## Au8Ag3Ga2 in Cmmm
PET-OMat-S (machine-learned potential) results
volume: 19.4 Å³/atom